DFT results

Q: What does r2SCAN meta-GGA give for a boron atom occupying a carbon lattice site (site 1 of 3) in SnSi4C3Ge2 (#8) (B doping level: 16.7%)?
A: The density of states within about 0.4 eV of the Fermi level is 0.176 states/eV per atom.

Q: What does DFT (PBEsol) give for a boron atom occupying a carbon lattice site in Zr4Al2CN (#164) (1/4 substitution)?
A: The density of states within about 0.4 eV of the Fermi level is 0.393 states/eV per atom.

Q: What does DFT-LDA give for Pd2Si (#157)?
A: The density of states within about 0.4 eV of the Fermi level is 0.211 states/eV per atom.

Q: What does DFT (PBEsol) give for a silicon atom occupying a gallium lattice site in Cr3Ga (#223) (1/8 substitution)?
A: The density of states within about 0.4 eV of the Fermi level is 0.659 states/eV per atom.

Task: estimate the DFT (PBE) result for Se substituting for S in NbSnS2 (P63/mmc) (1 in 16) (remark: doubtful).
Answer: density of states within about 0.4 eV of the Fermi level 0.323 states/eV per atom

Q: What does MS2 give for a selenium atom occupying a nitrogen lattice site in TaNbCN (#156) (Se doping level: 25%) (remark: doubtful: the average over energy may be far from the value at the Fermi level itself, and can even change the other way)?
A: The density of states within about 0.4 eV of the Fermi level is 0.449 states/eV per atom.

Q: What does DFT (PBEsol) give for a neutral tungsten vacancy defect in alpha-WSi2 (27-atom supercell)?
A: The density of states within about 0.4 eV of the Fermi level is 0.166 states/eV per atom.

Task: estimate the AM05 result for a neutral Si vacancy in FeSiAs (F-43m) (24-atom cell).
Answer: density of states within about 0.4 eV of the Fermi level 0.773 states/eV per atom

Q: What does GFN1-xTB (tight binding) give for a neutral sulfur vacancy defect (site 4 of 4) in TiMo3S8 (#187) (36-atom supercell)?
A: The density of states within about 0.4 eV of the Fermi level is 0.264 states/eV per atom.

Q: What does r2SCAN meta-GGA give for a neutral Al-on-Ru antisite in RuCuAl4 (R-3m) (24-atom cell)?
A: The density of states within about 0.4 eV of the Fermi level is 0.384 states/eV per atom.

Task: estimate the DFT (PBE) result for a carbon atom occupying a nitrogen lattice site (next to 3 Nb and 3 Ta) in TaNb2V3N6 (#187) (C doping level: 5.56%).
Answer: density of states within about 0.4 eV of the Fermi level 0.256 states/eV per atom

Task: estimate the rev-vdW-DF2 result for Ti5NbN6 (#164).
Answer: density of states within about 0.4 eV of the Fermi level 0.433 states/eV per atom